{"formula": "Ru5Co3PtNi", "sg": "P4mm", "case": "with the lattice vectors of Fe5Co3PtNi", "xc": "PBEsol", "remark": "doubtful", "density of electronic states g(E) within roughly 0.2 eV on either side of the Fermi level [states/eV per atom]": 1.242, "spin polarization ratio near the Fermi energy [%]": -15.17}